Simulation summary

compound & symmetry & case & functional & remark & result \\
\hline
BaNb₇O₉ & P4/mmm, no. 123 & Zn atom occupying a Nb lattice site (Zn_Nb) (site 3 of 3), 1 in every 14 substituted & r2SCAN & - & density of states within about 0.4 eV of the Fermi level 0.275 states/eV per atom \\
Y₂Ir₃Ga & P6₃/mmc, no. 194 & (101̄0) slab, 14.2 Å slab & r2SCAN & - & surface energy 2.0 J/m² \\
SrRh₄Si₃ & P4/mmm, no. 123 & neutral Sr interstitial (Srᵢ), calculated in a cell of 32 atoms & rev-vdW-DF2 & - & density of states within about 0.4 eV of the Fermi level 0.409 states/eV per atom \\
BaMnF₄ & Cmc2₁, no. 36 & Ni atom occupying a Mn lattice site (Ni_Mn), 1 in every 4 substituted & HISS & not the ground state & calculated widest gap near the Fermi level 5.741 eV; calculated gap between filled and empty levels 5.741 eV; net spin moment of the cell 17 μB; largest spin moment on one atom 4.443 μB \\
HfZrSe₂Te₂ & Pm, no. 6 & freestanding sheet, N = 2 layers & r2SCAN+D3(BJ) & - & cleavage energy 0.4 J/m² \\
CoPd2PtSe6 & R-3 & - & r2SCAN+rVV10 & - & formation energy -0.3 eV per atom \\
YGa₃Al₂ & P3̄m1, no. 164 & - & WC & - & density of states within about 0.2 eV of the Fermi level 0.213 states/eV per atom \\
TiRuRhAl & F4̄3m, no. 216 & (1 1 0) slab, 6.4 Å slab & HSE06 & doubtful: it includes the strain energy of another functional's geometry & surface energy 2.8 J/m² \\